DFT results

compound  symmetry  case  method  remark  result
NbC  Fm-3m, cubic  Cu_i defect  DFT (r2SCAN)  not checked against measurements  dissolution energy of Cu, referenced to bulk Cu 5.37 eV
4H-SiC  -  nearest-neighbor P_Si–H_i pair, on the quasi-cubic site of Si, net spin 0 μB at charge +2 and 1 μB at charge +1, in a metastable form at charge +1  HISS  one charge is never the lowest (negative U); it has rearranged away from the named sites; the pair isn't bound at some charges; such values missed their lab check  E_opt (vertical), electron photoionization to the conduction band from charge +1 1.98 eV; Eem for hole capture at q = +1 (vertical, if radiative) 1.70 eV
β-Si3N4(0001) with 6.0 NH2 and 6.0 NH per nm²  -  Cl atom (in ClHSi; bonded to Si; accepting 2 H bonds from N) of the adsorbed product of the step N-H* + N-SiHCl2* → (N)2SiHCl* + HCl (earlier: SiHCl3 binds at N-H and loses Cl as HCl), coverage 0.67 per nm²  HSE06 ΔSCF on r2SCAN+rVV10 geometries  its lab check passed, but had no case like this; the product may have lower forms  EB(Cl 2p3/2) (adsorbate-free surface E_vac = 0, calibrated to one experimental line) 203.44 eV
gaseous S(OMe)2  -  name: dimethoxosulfur  ωB97M-V//ωB97X-D3(BJ)  -  sulfur 3p content of the orbital vacated by vertical electron removal 78 %; oxygen 2p content of the orbital vacated by vertical electron removal 14 %; root-mean-square (RMS) radius of the orbital from which the electron is removed in vertical ionization 1.5 Å